Computed values

ordered Hg0.5Zn0.5S (No. 26) / r2SCAN+rVV10 / m*_DOS,e 0.12 m0 / m*_e along the lightest axis 0.12 m0 / heaviest principal electron mass 0.14 m0 / vertical energy gap from the conduction band edge to the next band up 1.27 eV / valence-band DOS effective mass 0.87 m0 / m_h* along the lightest direction 0.32 m0
TiP2S6 (No. 43) / r²SCAN / E_form -0.70 eV atom⁻¹
NaLi3N (No. 160) / r2SCAN+rVV10 / lowest plasma energy ħω_p over all polarisations 0.26 eV / flat-surface solar absorptance 57 % / −ε′/ε″ (1550 nm) 3.85 / R(1550 nm) 69 % / reflectance difference between polarizations at 1550 nm 68 points
S phase (MgCuAl2) / GGA-PBEsol / mass density 3.64 g/cc / density of states at the Fermi energy 0.27 per eV per atom
Ta2O3F4 (No. 63) / HSE06 / calculated E_g^dir 4.76 eV / calculated SOC-corrected band gap 4.71 eV / mass density 6.04 g/cc
Cs2NiH6 (P-3m1) / HSE06 / calculated energy gap 3.99 eV
Tl2TeS2 (Imm2) / r2SCAN+rVV10 / E_form -0.27 eV atom⁻¹
Ba3Ga2Al3 (No. 194) / r2SCAN+rVV10 / mass density 4.73 g/cc / energy relative to the most stable decomposition products -13 meV/atom / cohesion energy 3.44 eV atom⁻¹ / density of states at the Fermi energy 0.44 per eV per atom
LuSF (No. 62) / r²SCAN / mass density 7.85 g/cc / energy relative to the most stable decomposition products 24 meV/atom / cohesion energy 5.94 eV atom⁻¹; vs experiment: LuSF (hexagonal β, P63/mmc): density = 6.73 g/cm³ (X-ray density)
Cd2SnSiP4 (I-4) / r2SCAN+rVV10 / mass density 4.46 g/cc / energy relative to the most stable decomposition products 3 meV/atom / cohesion energy 3.36 eV atom⁻¹
SrMg2N2 (No. 194) / r2SCAN+rVV10 / conduction-band effective mass 0.25 m0
NaCa4 (No. 194) / r²SCAN / E_form 0.03 eV atom⁻¹
PbSnI4 (P2/m) / HSE06 / calculated energy gap 2.55 eV
Sc2TcZn (No. 123) / phonons alone in r2SCAN, at 300 K / electron mean free path λ at 300 K (r2SCAN) 3.3 nm
TlTaSe2 (No. 194) / GGA-PBEsol / mass density 9.39 g/cc / density of states at the Fermi energy 0.47 per eV per atom
La2MgO4 (Cmce) / r²SCAN / calculated energy gap 3.63 eV
Cs2MnSnCl6 (P4/mmm) / r2SCAN+rVV10 / calculated energy gap 1.35 eV
NbTe4I (No. 12) / r2SCAN+D4 / m*_DOS,e 2.33 m0 / minimum energy separation to the next conduction band for states near the CBM 0.46 eV / m*_e along the lightest axis 0.55 m0 / heaviest principal electron mass 8.49 m0 / vertical energy gap from the conduction band edge to the next band up 1.11 eV / valence-band DOS effective mass 0.75 m0
Y3SnB (No. 221) / r2SCAN+rVV10 / E_form -0.61 eV atom⁻¹
HgScF3 (No. 221) / rev-vdW-DF2 / calculated energy gap 1.17 eV
CaGeTe2 (No. 227) / r2SCAN+rVV10 / E_form -0.90 eV atom⁻¹
ThCoBeGa2 (I4mm) / r²SCAN / magnetization M 0.00 μ_B/atom
Ca3IrPt2Cd3 (No. 189) / r²SCAN / mass density 8.79 g/cc / energy relative to the most stable decomposition products 52 meV/atom / cohesion energy 3.73 eV atom⁻¹ / density of states at the Fermi energy 0.27 per eV per atom
SnF2 (No. 40) / r²SCAN / magnetization M 0.00 μ_B/atom
Pd2Cu3Zn4In (No. 166) / r²SCAN / E_form -0.26 eV atom⁻¹
HfZr2 (No. 191) / PBEsol, Reuss's bound at 300 K / PBEsol Reuss bulk modulus K_R at 300 K 105 GPa
PbBO2F (No. 4) / r2SCAN, of the electrons alone, at long wavelengths / optical index n 1.805 / birefringence magnitude 0.168
K3InP2 (Ibam), temperature: 300 / Boltzmann equation in PET-MAD, on a structure that the potential relaxed and DFT didn't / κ_C/(κ_P + κ_C) at 300 K (phonon BTE, ML potential) 20 % / 4ph share of the total scattering rate of heat-carrying phonons at 300 K (phonon BTE with an ML potential) 19 % / Λ at κ_cum/κ_L = 0.5 (MLP-based phonon BTE, 300 K) 5.8 nm
orthorhombic SiSe2 / r2SCAN+rVV10 / mass density 3.68 g/cc / energy relative to the most stable decomposition products 15 meV/atom / cohesion energy 3.90 eV atom⁻¹; vs experiment: density = 3.65 g/cm³; SiSe2 (phase not stated): cohesive energy = 3.61 eV per atom (heats of formation)
Zr3Nb6Ge2C7 (R-3m) / r²SCAN / E_form -0.75 eV atom⁻¹
RbNaSiO3 (No. 4) / r²SCAN / magnetization M 0.00 μ_B/atom
Mg2P2Se6 (R-3) / r2SCAN+rVV10, averaged at 300 K / average hole effective mass 0.97 m0